Simulation summary

According to r2SCAN, Al at the fcc Cu Σ17(410)[001] symmetric tilt grain boundary (1 solute atom per 0.79 nm²) (remark: this method missed its lab check) has a segregation energy at the most stable site, relative to a substitutional site in bulk Cu (negative = favorable segregation) of -0.16 eV.